Simulation summary

PBEsol run on ordered Mg₀.₂₅Zn₀.₇₅Se (Cm) finished: bulk modulus K = 59 GPa
rigid-ion Morse (force field) run on FeCrO₃ (R3c), (0001) biaxial strain, ε = +2% finished: mean atomic volume = 9.9 Å^3/atom
PBE+D3(BJ) run on MoSeTe (P-6m2), +1.5% biaxial strain in the (0001) plane, other dimensions held finished: average nearest-neighbour interatomic distance = 2.632 Å, shortest Se nearest-neighbour distance = 2.561 Å, maximum first-shell bond length around selenium = 2.561 Å
HSE06 run on Cd5SSe2Te2 (R3m) finished: calculated Eg = 0.89 eV
PET-OMAD-S (machine-learned potential) run on TlCu₂Lu (Fm3̄m) (remark: without LO-TO splitting) finished: highest phonon wavenumber at q = 0 (without LO–TO splitting) = 147 1/cm
LDA run on AlBN₂ (Amm2), under 3 GPa finished: calculated Eg = 3.06 eV
PBE run on ordered Ta₀.₂₅Nb₀.₇₅S₂ (P2/m), (001) biaxial strain, ε = +0.75% finished: mean atomic volume = 19.9 Å^3/atom
rSCAN run on V₃TiO₈ (P2/m), under 10 GPa finished: electronic DOS in a window of about ±0.4 eV centered on the Fermi energy = 0.395 states/eV per atom, spin polarisation in the vicinity of the Fermi level = 99.37 %, maximum atom-resolved spin moment = 1.270 μ_B
PBE run on Nb₄BCTe₂ (P3̄m1) finished: calculated Eg = 0.00 eV
PET-OMat-S (machine-learned potential) run on In₈CuAu (C222) finished: arithmetic mean of the Voigt and Reuss shear moduli = 9.27 GPa, E_VRH = 25.87 GPa
r2SCAN run on ordered Ge₀.₆₂₅Si₀.₃₇₅ (Pmm2), under uniaxial strain of +1.5% in the [100] direction, other dimensions fixed finished: average nearest-neighbour interatomic distance = 2.412 Å, shortest Ge nearest-neighbour distance = 2.402 Å, maximum first-shell bond length around germanium = 2.458 Å
PBE run on ordered In₀.₄Ga₀.₆As (C2) finished: bulk modulus K = 55 GPa
LDA run on NiPtCoMn (Pmm2) finished: magnetization M = 1.41 Bohr magnetons per atom
PBE run on AgYO₂ (P6₃/mmc), (0001) biaxial strain, ε = +1.2% (remark: without LO-TO splitting) finished: highest phonon wavenumber at q = 0 (without LO–TO splitting) = 618 1/cm
PBE run on cubic perovskite TiBaO₃, starting symmetry: Pmmm finished: arithmetic mean of the Voigt and Reuss shear moduli = 106.9 GPa, E_VRH = 263.2 GPa, elastic tensor component C11 = 283.3 GPa, elastic tensor component C12 = 103.2 GPa, elastic tensor component C44 = 119.8 GPa [experiment: Young's modulus 120 GPa (cubic, ceramic, above Tc), C11 214 GPa (cubic), C12 140 GPa (cubic), C44 119 GPa (cubic); TiBaO3 (tetragonal, P4mm): shear modulus 67 GPa (293 K, polycrystal average from single-crystal data)]
rev-vdW-DF2 run on Sn₃ZnO₄ (P4mm) finished: density = 5.699 g/cm3, average nearest-neighbour interatomic distance = 2.157 Å, cell parameter a = 3.869 Å, cell length c = 9.451 Å, average of the 4 shortest interatomic distances from the Zn site = 2.007 Å